At the MACE-MPA-0 (machine-learned potential) level, Rh₂In₃ (P3̄m1, trigonal) shows a shear modulus (Hill average) of 44.26 GPa, a Young's modulus (Hill average) of 115.2 GPa, an elastic constant C11 of 150.6 GPa, an elastic constant C12 of 68.37 GPa, an elastic constant C13 of 61.70 GPa and an elastic constant C33 of 187.0 GPa.

At the MACE-MPA-0 (machine-learned potential) level, Ti2MnIr2CuGa2 (P-4m2) shows a formation energy of -0.6 eV/atom.